Simulation summary

ZrMoRu (space group I4mm)
functional: PBEsol
remark: without LO-TO splitting
highest phonon wavenumber at q = 0 (without LO–TO splitting): 240 cm^-1